Calculated properties

wurtzite gallium nitride [#186], complex of a Be-for-Ga substitution and a Ca-for-Ga substitution, net magnetization 1 μB (q = +1), 0 μB (q = 0); r2SCAN + one-dimensional multiphonon theory with HSE06 coupling (remark: one charge would lose its carrier to a band; from an extrapolated curve; such values missed their lab check badly, and real capture can be far faster); direct multiphonon capture cross-section at 300 K (hole capture at charge 0) 9.5e-19 cm²